First-principles data

formula	case	theory	remark	r(O-N) [Å]	O–Si bond length to the surface [Å]	vertical offset Δz from the highest non-H atom of the pre-adsorption surface [Å]
bare (0001)-oriented β-Si₃N₄ surface	O atom (bonded to N, and to Si of the surface) of intact adsorbed N2O, adsorbed at a surface density of 0.67 × 10¹⁴ per cm²	r²SCAN+rVV10	the surface is metastable, as it has a lower form	1.38	1.69	1.2